Formula	Symmetry	Case	Functional	Result
Sr₂CaNi₃Si₆	C2/m, #12	-	r2SCAN+rVV10	DOS within ~0.4 eV of EF 0.330 states/eV per atom; mixing energy relative to SrNiSi₂ and CaNiSi₂ in the R3̄m structure 4.997 meV atom⁻¹
ordered Ta₀.₅Nb₀.₅C	P6̄, #174	-	SCAN	DOS within ~0.4 eV of EF 0.452 states/eV per atom
LaAuZn2Ge	Fmm2	-	HSE12s	DOS within ~0.4 eV of EF 0.326 states/eV per atom
CaFeCoSi₂	I4̄m2, #119	-	rVV10	DOS within ~0.4 eV of EF 0.682 states/eV per atom; mixing energy relative to CaFe₂Si₂ and CaCo₂Si₂ in the I4/mmm structure -9.079 meV atom⁻¹
LaNi3Cu2	P6/mmm	-	WC	DOS within ~0.4 eV of EF 0.706 states/eV per atom
ordered Zr₀.₅Ti₀.₅Nb₂Mo₃	C2/m, #12	-	PBEsol	DOS within ~0.4 eV of EF 0.960 states/eV per atom
Sc₃Ru₂Ni	P4/mmm, #123	-	LDA	DOS within ~0.4 eV of EF 0.567 states/eV per atom
TaRuFeZn	Imm2, #44	-	HISS	DOS within ~0.4 eV of EF 0.213 states/eV per atom; spin polarization near EF 6.52 %; highest spin moment of any atom 2.422 Bohr magnetons
Hf₂SnPtSe₈	P2/m, #10	under uniaxial strain of -1.2% in the [100] direction	LDA	DOS within ~0.4 eV of EF 0.271 states/eV per atom
ordered Zr₀.₅Ti₀.₅N	C2/m, #12	-	r2SCAN+D3(BJ)	DOS within ~0.4 eV of EF 0.422 states/eV per atom
Co2NiAl	P4/mmm	-	OFR2	DOS within ~0.4 eV of EF 0.935 states/eV per atom; spin polarization near EF -65.37 %; highest spin moment of any atom 1.456 Bohr magnetons
V₃PtS₃Se₅	P3m1, #156	-	r2SCAN+rVV10	DOS within ~0.4 eV of EF 0.481 states/eV per atom; spin polarization near EF 80.70 %; highest spin moment of any atom 1.285 Bohr magnetons